## pristine W(110), surface W atom (bonded to H and 10 W, and to Si of the adsorbate; level with the adsorbate-free surface's top heavy atom; one of 3 alike) beside the adsorbed product of the step SiH4 → SiH3* + H*, coverage 0.88 per nm²
PBEsol ΔSCF on r²SCAN+rVV10 geometries results
remark: its lab check passed, but had no case like this; the product may have lower forms
W 4f7/2 binding energy (referenced to the Fermi level, calibrated to one measured line): 31.11 eV
W 4f7/2 binding energy shift relative to the substrate peak: -0.29 eV

## W(110)–amorphous HfO2–W(110) junction with O added at an areal density of 6.2 nm⁻², W atom (bonded to 13 W at 2.51 to 3.17 Å; 2.3 Å into the electrode from the electrode's outer plane) in a stack
PBEsol ΔSCF on r²SCAN geometries results
remark: atoms' shifts narrowly missed their lab check; one small model of the interface; the stack has a lower, rebuilt form
W 4f7/2 binding energy relative to the Fermi level, calibrated to one measured line: 31.09 eV
W 4f core-level shift relative to the mean binding energy inside the electrode: -0.03 eV
W 4f BE shift due to initial-state effects, relative to the average BE inside the electrode: -0.10 eV
W 4f final-state shift (screening part only) relative to the electrode-interior mean: 0.07 eV